Crystal, System, Method, Remark, Result
the reaction Mo(CH2CHCH2)Cp(CO)2* → Mo(CH2CHCH2)(CO)2* + (Cp)* on Mo(321) precovered with 10.8 NH per nm², 1.67 nm² cell, harmonic transition-state theory on RPBE//rev-vdW-DF2, "the path may rise further; only an estimate, as no saddle converged; may be too fast, as any rise to the separated fragments isn't counted", "log10 of the reaction probability per collision from the gas (300 °C, if the layer doesn't block it) -32.1"
formation of [Cu(C5H10NO2S)(H2O)3]⁺ from [Cu(H2O)6]²⁺ and C5H10NO2S⁻ with release of 3 H2O in aqueous solution, "ligand, in any protonation state: L-methioninate", ωB97M-V/SMD//B3LYP-D4 with 12 explicit outer waters, this method missed its lab check; the method's mean absolute error on like measurements is 2.5 log units, log10 of the binding constant at 25 °C 12.3; standard Gibbs energy of reaction at 25 °C -69.9 kJ/mol
"Si-H bond of Si(SiH3)(OH)2-H, a cluster model of Si, cleaved in water by HF2⁻ with NH4⁺", "3 further explicit waters, etchant at 1 mol/L, its parts already together, associative path", PBE0-D3(BJ)/SMD//B3LYP-D4, this method missed its lab check, "Gibbs energy barrier at 25 °C (largest rise from the reactants or any minimum reached first) 55.4 kJ/mol; log10 of the Eyring rate per bond in s⁻¹ (25 °C, 1 mol/L of preassociated etchant) 3.1"
thermal ALD of Pt on Pt(111) using PtF6 and N2H4, "doses: 10 Pa for 2 s then 100 Pa for 10 s, with 5 s purges", a mean-field microkinetic model on r²SCAN+rVV10//rev-vdW-DF2 (worse than guessing on published processes), "this model missed its lab check; etching; that may be false, as this functional puts deposition too far uphill", net Pt growth per cycle (400 °C) -0.29 atoms/nm²